Computed values

CaZrSiGeO7 (P1), (001) biaxial strain, ε = -1.6%
functional: SG4
mean atomic volume: 12.7 Å^3/atom

Mn2Ni2Au (P4/mbm)
functional: DFT-PBEsol
mean atomic volume: 12.7 Å^3/atom